Computed values

MnCl2 in C2/m / DFT (r2SCAN) / largest spin moment on one atom: 4.412 μB
CaFeIn4 in #63 / DFT (PBE) / largest spin moment on one atom: 2.250 μB
spinel ZnCr2S4 in Fd-3m, spins ferromagnetic / PBE+U / largest spin moment on one atom: 2.972 μB
Na2CoO2F in #164 / PBE+U / largest spin moment on one atom: 0.000 μB
Cd2FeGe2O7 in P-421m / PBE+U / largest spin moment on one atom: 3.720 μB
Ruddlesden–Popper Sr3V2O7 / DFT (PBE) / largest spin moment on one atom: 0.642 μB
NiCl2, nanosheet, +1.2% biaxial strain in its plane / PBE+U / largest spin moment on one atom: 1.705 μB / energy relative to the unstrained cell: 1.968 meV/atom / mean in-plane stress, positive in tension: 0.706 N/m
Pb2Ni2OF6 in #227 / DFT (r2SCAN) / largest spin moment on one atom: 1.760 μB